Computed values

* SrPuBr6 [R-3]: r2SCAN+U energy of formation -1.88 eV/atom
* tetragonal FeMg₃₀NiO₃₂ [P4/mmm, tetragonal]: r2SCAN+U electron density of states mass 15 m_e, effective density of conduction states at 300 K 1.4e+21 per cm³, distance to the next conduction band of its spin 0.00 eV, distance to the conduction bottom of the other spin 0.58 eV, hole density of states mass 14 m_e, effective density of valence states at 300 K 1.3e+21 per cm³
* tetragonal Au₄LaSc [P4/mmm, tetragonal]: DFT-r2SCAN interband ε2 (3 eV) 9.4, interband ε2 (5 eV) 12
* LiHgGaF6 [P-31c]: DFT-r2SCAN mean Bader basin volume (Li) 2.8 Å³, mean Bader basin volume (Hg) 18.1 Å³, mean Bader basin volume (Ga) 6.4 Å³, mean Bader basin volume (F) 13.8 Å³
* tetragonal AuCIrY₂ [P4/mmm, tetragonal]: DFT-r2SCAN mean Bader charge (Y) 1.83 e, mean Bader charge (Ir) -0.71 e, mean Bader charge (Au) -1.49 e, mean Bader charge (C) -1.45 e
* C11H9Br3Cu2N2O2 [P-1]: r2SCAN+rVV10 energy of formation -0.20 eV/atom
* orthorhombic Pd₃Zn₄ [Immm, orthorhombic]: DFT-r2SCAN mean Bader charge (Pd) -0.51 e, mean Bader charge (Zn) 0.39 e
* La6PtP2S3 [C2/m]: r2SCAN+rVV10 mean Bader basin volume (La) 22.4 Å³, mean Bader basin volume (Pt) 33.7 Å³, mean Bader basin volume (P) 31.4 Å³, mean Bader basin volume (S) 29.1 Å³
* orthorhombic CuNiO₄Rh [Imma, orthorhombic]: r2SCAN+U spin polarisation at Fermi level -100 %
* KLiZnS2 [I-4m2]: DFT-r2SCAN r2SCAN gap without the coupling 3.11 eV
* monoclinic CsRbS₂SeSi [C2/m, monoclinic]: r2SCAN+rVV10 shifted to the HSE06 gap refractive index at 589 nm (along b) 1.91, refractive index at 589 nm (at 22° from c) 2.01, refractive index at 589 nm (at 15° from a) 2.05
* LaIrPdSb2 [P4/nmm]: DFT-r2SCAN resistivity times mean free path along worst axis 37.7 ×10⁻¹⁶ Ω m²
* trigonal Bi₂Cl₉CsTl₂ [P3̄m1, trigonal]: r2SCAN+rVV10 shifted to the HSE06 gap onset of direct absorption at 1 per μm 3.83 eV, calculated onset above band gap 0.14 eV, onset of direct absorption at 10 per μm 4.03 eV, direct absorption at 589 nm 0.00 per μm, efficiency of an ideal solar cell 0.5 μm thick by direct absorption 0.2 %
* monoclinic CdCl₅CsMn [C2/c, monoclinic]: r2SCAN+U+rVV10 shifted to the HSE06 gap refractive index at 589 nm (at 5° from a) 1.73, refractive index at 589 nm (along b) 1.75, refractive index at 589 nm (nearly perpendicular to the ab plane) 1.76
* CaLa2Ir2 [P4/mbm]: DFT-r2SCAN states at the Fermi level 0.36 per eV per atom
* rhombohedral Cs₂NaPa₃S₈ [R3m, rhombohedral]: r2SCAN+rVV10 states at Fermi level with spin-orbit coupling 0.31 per eV per atom
* trigonal CaIrP₂Rh [P3₂21, trigonal]: DFT-r2SCAN bulk over shear modulus 2.66, longitudinal sound speed 5.36 km/s, transverse sound speed 2.68 km/s, mean sound speed 3.01 km/s, Debye temperature 344 K, minimum lattice thermal conductivity 0.88 W/(m K)
* tetragonal F₄KNaO₂W [P4/nmm, tetragonal]: DFT-r2SCAN distance to the next valence band 0.00 eV
* C4H14Cl4HgN2 [P21/c]: r2SCAN+rVV10 mean electron mass 1.10 m_e
* ZnS [P3m1]: GW (G0W0@r2SCAN) calculated band gap 3.68 eV; vs experiment: ZnS (phase not stated): band gap 3.66 eV (direct, bulk)
* tetragonal AuIn₂Rh₂ [P4/mbm, tetragonal]: DFT-r2SCAN volume 17.6 Å³/atom
* tetragonal Hf₄MnN₅ [I4/m, tetragonal]: DFT-r2SCAN shear modulus 164 GPa, Young's modulus 406 GPa, Poisson ratio 0.24, density 12.2 g/cm³, hydrostatic bulk modulus 259 GPa, universal anisotropy index 0.11
* La4RuSn2 [C2/m]: DFT-r2SCAN wavelength (dip in reflectance) 570 nm, reflectance (dip in reflectance) 48 %
* Rb2ZnTiS4 [Fddd]: r2SCAN+rVV10 gap slope with pressure -7.1 meV/GPa, calculated gap slope with log volume 0.14 eV, calculated least direct gap slope with log volume 0.14 eV, hydrostatic bulk modulus 19.8 GPa
* La2Rh2Pd [Immm]: DFT-r2SCAN field gradient Vzz (La) 5.74 ×10²¹ V/m², field gradient's asymmetry (La) 0.57, quadrupole coupling size (La) 28.6 MHz, highest NQR line (La) 5.92 MHz, field gradient Vzz (Rh) 15.4 ×10²¹ V/m², field gradient's asymmetry (Rh) 0.20
* monoclinic CrO₆SbZn₂ [P2₁/m, monoclinic]: r2SCAN+U mean electron mass 0.36 m_e
* orthorhombic Nb₂Si₆Ta [C222, orthorhombic]: DFT-r2SCAN plasma frequency 3.52 eV, rms Fermi velocity 4.65 ×10⁵ m/s, resistivity times mean free path 20.0 ×10⁻¹⁶ Ω m², lowest plasma frequency 3.12 eV, highest plasma frequency 4.08 eV, resistivity times mean free path along best axis 19.3 ×10⁻¹⁶ Ω m²
* tetragonal O₂SSrZr [P4mm, tetragonal]: DFT-HSE06 calculated least direct gap 4.63 eV, calculated band gap with spin-orbit coupling 4.09 eV
* Ag2PbNpCl8 [P-1]: r2SCAN+rVV10 mean electron mass 48.00 m_e
* Rb3InPu3S8 [R-3m]: r2SCAN+rVV10 volume 29.0 Å³/atom
* orthorhombic Au₆Ca₅In [Immm, orthorhombic]: DFT-r2SCAN unscreened plasma energy of free electrons 4.16 eV, least unscreened plasma energy over polarisations 3.69 eV, lowest plasmon 11.09 eV, plasmonic quality −ε1/ε2 at 633 nm 1.1, sunlight absorbed by an opaque piece 29 %, daylight through a 10 nm film 42 %
* hexagonal Ga₆Rh₄Sr [P6̄m2, hexagonal]: DFT-r2SCAN reflectance (450 nm) 59 %, reflectance (550 nm) 60 %, reflectance (633 nm) 64 %, reflectance (650 nm) 64 %